DFT results

Within r2SCAN, Al1 Nb1 Ni1 (Imma) is found to have a log moment slope with log volume of 1.44 and a hydrostatic bulk modulus of 187 GPa.